## AlSr3N3 (P63/m)
r2SCAN meta-GGA results
vibrational contribution to the free energy at 50 K: 53 meV per atom
vibrational contribution to the free energy at 100 K: 51 meV per atom
vibrational contribution to the free energy at 200 K: 38 meV per atom
vibrational contribution to the free energy at 298 K: 16 meV per atom
vibrational contribution to the free energy at 600 K: -89 meV per atom
vibrational contribution to the free energy at 1000 K: -285 meV per atom

## TaCoTe2 (P3m1)
r²SCAN+rVV10 results
vibrational contribution to the free energy at 50 K: 29 meV per atom
vibrational contribution to the free energy at 100 K: 25 meV per atom
vibrational contribution to the free energy at 200 K: 4 meV per atom
vibrational contribution to the free energy at 298 K: -27 meV per atom
vibrational contribution to the free energy at 600 K: -166 meV per atom
vibrational contribution to the free energy at 1000 K: -410 meV per atom

## Co3Fe (P4/mmm)
r2SCAN meta-GGA results
vibrational contribution to the free energy at 50 K: 41 meV per atom
vibrational contribution to the free energy at 100 K: 39 meV per atom
vibrational contribution to the free energy at 200 K: 27 meV per atom
vibrational contribution to the free energy at 298 K: 5 meV per atom
vibrational contribution to the free energy at 600 K: -104 meV per atom
vibrational contribution to the free energy at 1000 K: -308 meV per atom

## BeLiP (P4/nmm)
r2SCAN meta-GGA results
vibrational contribution to the free energy at 50 K: 62 meV per atom
vibrational contribution to the free energy at 100 K: 61 meV per atom
vibrational contribution to the free energy at 200 K: 54 meV per atom
vibrational contribution to the free energy at 298 K: 40 meV per atom
vibrational contribution to the free energy at 600 K: -43 meV per atom
vibrational contribution to the free energy at 1000 K: -208 meV per atom

## Mn4Ca5O9 (Cm)
r²SCAN+U results
vibrational contribution to the free energy at 50 K: 53 meV per atom
vibrational contribution to the free energy at 100 K: 51 meV per atom
vibrational contribution to the free energy at 200 K: 42 meV per atom
vibrational contribution to the free energy at 298 K: 23 meV per atom
vibrational contribution to the free energy at 600 K: -71 meV per atom
vibrational contribution to the free energy at 1000 K: -255 meV per atom

## Sr2CaS3 (P-3m1)
r²SCAN+rVV10 results
vibrational contribution to the free energy at 50 K: 32 meV per atom
vibrational contribution to the free energy at 100 K: 29 meV per atom
vibrational contribution to the free energy at 200 K: 12 meV per atom
vibrational contribution to the free energy at 298 K: -15 meV per atom
vibrational contribution to the free energy at 600 K: -143 meV per atom
vibrational contribution to the free energy at 1000 K: -372 meV per atom

## NiAlCrO4 (P41)
r²SCAN+U results
vibrational contribution to the free energy at 50 K: 79 meV per atom
vibrational contribution to the free energy at 100 K: 79 meV per atom
vibrational contribution to the free energy at 200 K: 73 meV per atom
vibrational contribution to the free energy at 298 K: 62 meV per atom
vibrational contribution to the free energy at 600 K: -6 meV per atom
vibrational contribution to the free energy at 1000 K: -150 meV per atom

## SrCuTeO6 (P312)
r2SCAN meta-GGA results
vibrational contribution to the free energy at 50 K: 68 meV per atom
vibrational contribution to the free energy at 100 K: 66 meV per atom
vibrational contribution to the free energy at 200 K: 57 meV per atom
vibrational contribution to the free energy at 298 K: 40 meV per atom
vibrational contribution to the free energy at 600 K: -47 meV per atom
vibrational contribution to the free energy at 1000 K: -217 meV per atom

## CuNi3 (P4/mmm)
r2SCAN meta-GGA results
vibrational contribution to the free energy at 50 K: 38 meV per atom
vibrational contribution to the free energy at 100 K: 36 meV per atom
vibrational contribution to the free energy at 200 K: 23 meV per atom
vibrational contribution to the free energy at 298 K: -1 meV per atom
vibrational contribution to the free energy at 600 K: -115 meV per atom
vibrational contribution to the free energy at 1000 K: -326 meV per atom

## Pd2P2O7 (C2/c)
r2SCAN meta-GGA results
vibrational contribution to the free energy at 50 K: 91 meV per atom
vibrational contribution to the free energy at 100 K: 89 meV per atom
vibrational contribution to the free energy at 200 K: 81 meV per atom
vibrational contribution to the free energy at 298 K: 67 meV per atom
vibrational contribution to the free energy at 600 K: -9 meV per atom
vibrational contribution to the free energy at 1000 K: -160 meV per atom

## NiSi2P3 (Imm2)
r2SCAN meta-GGA results
vibrational contribution to the free energy at 50 K: 58 meV per atom
vibrational contribution to the free energy at 100 K: 56 meV per atom
vibrational contribution to the free energy at 200 K: 47 meV per atom
vibrational contribution to the free energy at 298 K: 29 meV per atom
vibrational contribution to the free energy at 600 K: -62 meV per atom
vibrational contribution to the free energy at 1000 K: -240 meV per atom

## ordered Mg0.5Hg0.5Se (Pmn21)
r²SCAN+rVV10 results
vibrational contribution to the free energy at 50 K: 25 meV per atom
vibrational contribution to the free energy at 100 K: 18 meV per atom
vibrational contribution to the free energy at 200 K: -9 meV per atom
vibrational contribution to the free energy at 298 K: -47 meV per atom
vibrational contribution to the free energy at 600 K: -207 meV per atom
vibrational contribution to the free energy at 1000 K: -478 meV per atom

## HfP2S6 (Fdd2)
r²SCAN+rVV10 results
vibrational contribution to the free energy at 50 K: 50 meV per atom
vibrational contribution to the free energy at 100 K: 46 meV per atom
vibrational contribution to the free energy at 200 K: 30 meV per atom
vibrational contribution to the free energy at 298 K: 6 meV per atom
vibrational contribution to the free energy at 600 K: -108 meV per atom
vibrational contribution to the free energy at 1000 K: -317 meV per atom

## Zn3SeS2 (Cc)
r2SCAN meta-GGA results
vibrational contribution to the free energy at 50 K: 35 meV per atom
vibrational contribution to the free energy at 100 K: 32 meV per atom
vibrational contribution to the free energy at 200 K: 14 meV per atom
vibrational contribution to the free energy at 298 K: -13 meV per atom
vibrational contribution to the free energy at 600 K: -141 meV per atom
vibrational contribution to the free energy at 1000 K: -368 meV per atom

## double perovskite MoNiBa2O6 (Fm-3m)
r²SCAN+U results
vibrational contribution to the free energy at 50 K: 58 meV per atom
vibrational contribution to the free energy at 100 K: 56 meV per atom
vibrational contribution to the free energy at 200 K: 45 meV per atom
vibrational contribution to the free energy at 298 K: 26 meV per atom
vibrational contribution to the free energy at 600 K: -70 meV per atom
vibrational contribution to the free energy at 1000 K: -254 meV per atom

## Cr3Si (Pm-3n)
r2SCAN meta-GGA results
vibrational contribution to the free energy at 50 K: 53 meV per atom
vibrational contribution to the free energy at 100 K: 53 meV per atom
vibrational contribution to the free energy at 200 K: 45 meV per atom
vibrational contribution to the free energy at 298 K: 28 meV per atom
vibrational contribution to the free energy at 600 K: -61 meV per atom
vibrational contribution to the free energy at 1000 K: -237 meV per atom